Calculated properties

orthorhombic Y4IrSe3 (Cmmm); r2SCAN; Y 4d partial density of states at the Fermi level per eV per Y atom: 0.56; Ir 5d partial density of states at the Fermi level per eV per Ir atom: 0.14; Se 4p partial density of states at the Fermi level per eV per Se atom: 0.068
CaMg3Zn (P21/m); r2SCAN; elastic tensor component C44: 40.8 GPa; elastic tensor component C55: 26.1 GPa; elastic tensor component C66: 32.9 GPa; elastic tensor component C15: 3.9 GPa; elastic tensor component C25: -3.9 GPa; elastic tensor component C35: -1.8 GPa